Calculated properties

With HSE06, we obtain for amorphous Si63Ta30Y7 oxide (remark: a learned potential made the glass) a computed gap with tail states of 4.972 eV.